Computed values

| crystal | system | functional | remark | core-level In 3d binding-energy shift (relative to its element's mean in the defect-free film) [eV] |
|---|---|---|---|---|
| amorphous InGaZnO4 of low density (4.75 g/cm³) | In atom (with a share of the trapped electrons; neighbours O at 2.13, 2.15 and 2.16 Å; nearest metal Zn at 2.51 Å; 2.85 Å from the defect) at interstitial H (charge -1; as a hydroxyl; nearest metals Ga at 2.4 Å, In at 2.5 Å, Zn at 2.7 Å, In at 2.9 Å and In at 3.0 Å) | r2SCAN ΔSCF | not checked against measurements; a learned potential made the glass; metals trap two of the electrons, and in HSE06 such forms are almost never as stable as charge +1; without the cell's charged background, about 0.2 eV higher per unit of positive charge | -0.59 |